Simulation summary

| compound | space group | case | functional | G [GPa] | Young's modulus [GPa] |
|---|---|---|---|---|---|
| tetragonal CuZrSiP | P4/nmm | - | DFT-r2SCAN | 96 | 237 |
| orthorhombic PbBaLi2 | Pmmn | - | DFT-r2SCAN | 14.9 | 37 |
| MgGa | P4/mmm | - | DFT-PBE | 21 | 54 |
| orthorhombic NaPH2 | Fddd | - | DFT-r2SCAN | 1.9 | 5 |
| LiGaO2 | Pna21 | - | DFT-PBE | 47 | 120 |
| tetragonal PdSe | P42/m | - | DFT-r2SCAN | 25 | 69 |
| alpha-UO3 | P-3m1 | - | r2SCAN+rVV10 | 55 | 152 |
| tetragonal AlAu4 | I4/m | - | DFT-PBE | 18 | 51 |
| monoclinic CdCrO7S | P21 | - | DFT-r2SCAN | 13 | 31 |
| tetragonal NbTi2Mg2N5 | I41/a | - | DFT-r2SCAN | 180 | 433 |
| orthorhombic AlMnBeO4 | Pnma | - | r2SCAN+U | 109 | 279 |
| rhombohedral ZnLi2O2 | R-3m | - | DFT-r2SCAN | 16 | 43 |
| rhombohedral Ga5Ni2 | R-3m | ISPIN = 1 | DFT-r2SCAN | 41 | 107 |
| orthorhombic AlHo | Pbcm | - | DFT-PBE | 42.4 | 105 |
| orthorhombic GaRhY | Pnma | - | DFT-PBE | 29 | 79 |
| hexagonal NiTiSi | P-62m | - | DFT-r2SCAN | 109 | 273 |
| HgCdTe2 | P212121 | - | r2SCAN+rVV10 | 10.8 | 27.9 |
| trigonal VLaO4 | P3121 | - | DFT-r2SCAN | 33 | 77 |
| cubic Be2PtMn | Fm-3m | - | DFT-r2SCAN | 64 | 171 |
| monoclinic Al4Be3O9 | Cm | - | DFT-r2SCAN | 144 | 350 |
| orthorhombic VNbP | Pnma | - | DFT-r2SCAN | 120 | 305 |
| LaNiB4 | Cmmm | - | DFT-r2SCAN | 104.2 | 258 |
| Tl2CaTa2O7 | C2/m | - | r2SCAN+rVV10 | 40 | 104 |
| orthorhombic GaScSr2O5 | - | - | DFT-r2SCAN | 63 | 162 |